Simulation summary

When the gas-phase formation of MoClI$_{3}$ and SiH$_{2}$ClI from MoI$_{4}$ and SiH$_{2}$Cl$_{2}$ via ligand exchange is calculated with ωB97X-D3(BJ), the bond length r(Mo–I) (reactant 1, reacting bond) is 2.53 Å, the MBO of the reacting Mo–I bond in reactant 1 is 1.28, the Hirshfeld partial charge on the Mo atom of the first reactant is 0.34 e, the r(Si-Cl) for the reacting bond of reactant 2 is 2.04 Å, the Mayer bond order in reactant 2 of the Si–Cl bond involved in the reaction is 1.18 and the silicon partial charge in reactant 2 (Hirshfeld scheme) is 0.35 e. When the reactant complex (RC) of the protolysis MoO$_{2}$I$_{2}$(g) + HCOOH(g) → MoO$_{2}$(HCOO)I(g) + HI(g) (singlet) is calculated with ωB97X-D3(BJ), the r(Mo–I) of the scissile bond is 2.60 Å, the Mayer bond order of the Mo–I bond broken in the reaction is 1.13, the r(H–O) of the scissile bond is 0.99 Å, the Mayer bond order of the H–O bond broken in the reaction is 0.91, the separation of the molybdenum and oxygen atoms between which the reaction forms a bond is 2.44 Å and the MBO of the Mo–O bond that forms in the reaction is 0.23. We ran ωB97X-D3(BJ) on an intermediate of the gas-phase abstraction MoO2I2 + CH3 → MoO2I + CH3I (doublet, with both the old and the new bonds) and found that its r(Mo–I) of the scissile bond is 2.69 Å, its Mayer bond order of the Mo–I bond broken in the reaction is 0.63, its separation of the carbon and iodine atoms between which the reaction forms a bond is 2.12 Å and its MBO of the C–I bond that forms in the reaction is 1.01. We ran ωB97X-D3(BJ) on the reactant complex of the gas-phase abstraction MoI4 + SiH3 → MoI3 + SiH3I (quartet) and found that its r(Mo–I) of the scissile bond is 2.56 Å, its Mayer bond order of the Mo–I bond broken in the reaction is 1.18, its separation of the silicon and iodine atoms between which the reaction forms a bond is 3.16 Å and its MBO of the Si–I bond that forms in the reaction is 0.15. We ran PBE0-D3(BJ) on gaseous MoI3 and found that its Mo-I coordination bond length, from central Mo to ligand I is 2.579 Å, its intrinsic atomic orbital charge of the central Mo atom is 0.70 e and its q(Mo) from Bader analysis, central atom is 1.13 e. We ran ωB97X-D3(BJ) on the gas-phase formation of MoH(O)$_{2}$I and AlH$_{2}$I from MoO$_{2}$I$_{2}$ and AlH$_{3}$ via ligand exchange and found that its bond length r(Mo–I) (reactant 1, reacting bond) is 2.57 Å, its MBO of the reacting Mo–I bond in reactant 1 is 1.12, its Hirshfeld partial charge on the Mo atom of the first reactant is 0.75 e, its r(Al-H) for the reacting bond of reactant 2 is 1.59 Å, its Mayer bond order in reactant 2 of the Al–H bond involved in the reaction is 0.95 and its aluminum partial charge in reactant 2 (Hirshfeld scheme) is 0.49 e. When the vapor-phase conversion of MoO$_{2}$I$_{2}$ and SiCl$_{3}$ into MoO$_{2}$I and SiCl$_{3}$I by an abstraction mechanism is calculated with ωB97X-D3(BJ), the bond length r(Mo–I) (reactant 1, reacting bond) is 2.57 Å, the MBO of the reacting Mo–I bond in reactant 1 is 1.12 and the Hirshfeld partial charge on the Mo atom of the first reactant is 0.75 e. When vapor-phase SiH$_{2}$ insertion into a bond of MoO$_{2}$I$_{2}$ producing MoO$_{2}$(SiH$_{2}$I)I is calculated with ωB97X-D3(BJ) (remark: a species has a lower, rearranged form; the bond is only partly broken in the product), the r_Mo–I (broken bond, product geometry) is 2.86 Å, the residual Mo···I Mayer bond order in the product after cleavage of that bond is 0.58, the length of the newly formed Mo–Si bond in the product is 2.50 Å, the Mayer bond order (MBO) of the newly formed Mo–Si bond in the product is 0.84, the length of the newly formed Si–I bond in the product is 2.47 Å and the Mayer bond order (MBO) of the newly formed Si–I bond in the product is 0.93. When the reactant complex of the gas-phase ligand exchange MoO2I2 + SiH3N(CH3)2 → MoO2(N(CH3)2)I + SiH3I (singlet) is calculated with ωB97X-D3(BJ), the r(Mo–I) of the scissile bond is 2.68 Å, the Mayer bond order of the Mo–I bond broken in the reaction is 0.97, the r(Si–N) of the scissile bond is 1.81 Å, the Mayer bond order of the Si–N bond broken in the reaction is 0.80, the separation of the molybdenum and nitrogen atoms between which the reaction forms a bond is 2.32 Å and the MBO of the Mo–N bond that forms in the reaction is 0.42. We ran ωB97X-D3(BJ) on the exit-channel complex of the gas-phase MoI$_{4}$ + SiH$_{3}$ → MoI$_{3}$ + SiH$_{3}$I abstraction (quartet) and found that its r(Mo–I) of the scissile bond is 2.81 Å, its Mayer bond order of the Mo–I bond broken in the reaction is 0.54, its separation of the silicon and iodine atoms between which the reaction forms a bond is 2.47 Å and its MBO of the Si–I bond that forms in the reaction is 0.98. We ran ωB97X-D3(BJ) on an intermediate in the gas-phase ligand-exchange reaction MoI$_{4}$ + AlH$_{3}$ → MoHI$_{3}$ + AlH$_{2}$I (triplet, with both the old and the new bonds, off the path) and found that its r(Mo–I) of the scissile bond is 2.64 Å, its Mayer bond order of the Mo–I bond broken in the reaction is 0.91, its r(Al–H) of the scissile bond is 1.67 Å, its Mayer bond order of the Al–H bond broken in the reaction is 0.45, its separation of the molybdenum and hydrogen atoms between which the reaction forms a bond is 1.82 Å and its MBO of the Mo–H bond that forms in the reaction is 0.44. We ran ωB97X-D3(BJ) on the transition state for gas-phase ligand exchange between MoO$_{2}$I$_{2}$ and Al(CH$_{3}$)$_{3}$ to give MoO$_{2}$(CH$_{3}$)I and Al(CH$_{3}$)$_{2}$I (singlet path) and found that its Mo-I distance (breaking bond) is 2.56 Å, its breaking-bond Mo-I MBO is 1.22, its Al-C distance (breaking bond) is 2.01 Å, its breaking-bond Al-C MBO is 0.87, its forming Mo–C bond length is 3.08 Å and its BO_Mayer(Mo–C) of the forming bond is 0.20. We ran ωB97X-D3(BJ) on the gas-phase formation of MoOCl$_{3}$I and AlClI$_{2}$ from MoOCl$_{4}$ and AlI$_{3}$ via ligand exchange and found that its length of the new molybdenum–iodine bond in the first reaction product is 2.63 Å, its Mayer's bond order for the new molybdenum-iodine bond in the first-listed product is 1.18 and its Hirshfeld atomic charge of molybdenum in product 1 is 0.76 e.